Simulation summary

According to r²SCAN+rVV10, a C atom (bonded to 2 H, C and Al; C-C 1.53 Å, C-Al 1.97 Å; one of 2 alike) of intact adsorbed AlEt3 on α-cristobalite SiO<sub>2</sub>(101) surface with 2.4 OSi(CH3)3 and 2.4 OH groups per nm² (coverage = 0.61/nm2) (remark: one of several forms of this termination) has a bond length C-H of 1.10 Å and a height above the adsorbate-free surface's top heavy atom of -0.6 Å.